GFN1-xTB (tight binding) run on ZB indium(III) phosphide, under biaxial strain of -0.75% in the (111) plane finished: strain energy = 1.136 meV/atom, avg. in-plane stress (+ = tension) = -0.924 GPa
PET-OMAD-S (machine-learned potential) run on w-aluminium nitride, under biaxial strain of +3% in the (0001) plane finished: strain energy = 23.85 meV/atom, avg. in-plane stress (+ = tension) = 11.50 GPa
SevenNet-l3i5 (machine-learned potential) run on D022-TiGa3, under biaxial strain of -0.5% in the (001) plane finished: strain energy = 0.491 meV/atom, avg. in-plane stress (+ = tension) = -0.992 GPa
PET-MAD-S 1.6 (machine-learned potential) run on GaBAs2 (#115), under biaxial strain of +1% in the (001) plane finished: strain energy = 2.054 meV/atom, avg. in-plane stress (+ = tension) = 1.806 GPa
PET-OMAD-S (machine-learned potential) run on OsO2 (P42/mnm), +3% biaxial strain in the (001) plane finished: strain energy = 21.48 meV/atom, avg. in-plane stress (+ = tension) = 9.688 GPa
DFT (PBEsol) run on MgZnO2 (R-3m), +4.5% biaxial strain in the (0001) plane, other dimensions held finished: strain energy = 43.11 meV/atom, avg. in-plane stress (+ = tension) = 15.47 GPa
Stillinger-Weber (force field) run on wurtzite zinc(II) sulfide (#186), -3% biaxial strain in (11-20), no Poisson relaxation finished: strain energy = 27.62 meV/atom, avg. in-plane stress (+ = tension) = -9.185 GPa
DFT (PBE) run on HfSiC2 (#115), under biaxial strain of +2% in the (001) plane finished: strain energy = 7.545 meV/atom, avg. in-plane stress (+ = tension) = 4.624 GPa
PET-OMat-S (machine-learned potential) run on wurtzite GaN (P63mc), -0.8% biaxial strain in the (11-20) plane finished: strain energy = 1.838 meV/atom, avg. in-plane stress (+ = tension) = -3.089 GPa
DFT (r2SCAN) run on cubic perovskite potassium tantalum oxide, under biaxial strain of +1% in the (001) plane finished: strain energy = 3.684 meV/atom, avg. in-plane stress (+ = tension) = 4.871 GPa
PET-OMAD-S (machine-learned potential) run on ZnTe (F-43m), +1.5% biaxial strain in the (001) plane finished: strain energy = 2.381 meV/atom, avg. in-plane stress (+ = tension) = 0.900 GPa
DFT (PBE) run on zinc germanium dinitride (#166), under biaxial strain of -2.4% in the (0001) plane finished: strain energy = 17.80 meV/atom, avg. in-plane stress (+ = tension) = -12.65 GPa
DFT (LDA) run on fluorite cadmium(II) fluoride, under biaxial strain of -1.6% in the (001) plane finished: strain energy = 4.810 meV/atom, avg. in-plane stress (+ = tension) = -3.509 GPa
PET-OMat-S (machine-learned potential) run on ordered Si0.5Ge0.5 (#51), under biaxial strain of -0.5% in the (001) plane finished: strain energy = 0.470 meV/atom, avg. in-plane stress (+ = tension) = -0.688 GPa
DFT (PBEsol) run on Na3OCl (#221), under biaxial strain of +0.5% in the (001) plane finished: strain energy = 0.195 meV/atom, avg. in-plane stress (+ = tension) = 0.418 GPa
WC run on half-Heusler ScNiSb (#216), [001] axis strained uniaxially by +1.2% finished: strain energy = 1.361 meV/atom, uniaxial stress σ (positive in tension) = 2.164 GPa
DFT (PBEsol) run on rock salt NaCl, under biaxial strain of +1.5% in the (001) plane finished: strain energy = 1.164 meV/atom, avg. in-plane stress (+ = tension) = 0.866 GPa
DFT (PBE) run on B2NP (#115), [001] axis strained uniaxially by +3% finished: strain energy = 10.97 meV/atom, uniaxial stress σ (positive in tension) = 13.46 GPa
EAM (force field) run on fcc platinum, [110] axis strained uniaxially by -2.4% finished: strain energy = 3.275 meV/atom, uniaxial stress σ (positive in tension) = -3.048 GPa
PBE+D3 run on zinc-blende GaSb (F-43m), +0.75% biaxial strain in the (110) plane finished: strain energy = 0.899 meV/atom, avg. in-plane stress (+ = tension) = 0.752 GPa
PBE+D3 run on B1 calcium monoselenide, under biaxial strain of +2.4% in the (001) plane finished: strain energy = 10.50 meV/atom, avg. in-plane stress (+ = tension) = 2.589 GPa
PET-OMAD-S (machine-learned potential) run on β-strontium carbodiimide (#166), under biaxial strain of -1.6% in the (0001) plane finished: strain energy = 2.433 meV/atom, avg. in-plane stress (+ = tension) = -1.481 GPa
PET-OMat-S (machine-learned potential) run on InAl2PAs2 (#119), under biaxial strain of +0.75% in the (001) plane finished: strain energy = 0.799 meV/atom, avg. in-plane stress (+ = tension) = 0.693 GPa
AM05 run on In (I4/mmm), +1% uniaxial strain along [100] (remark: doubtful) finished: strain energy = -0.486 meV/atom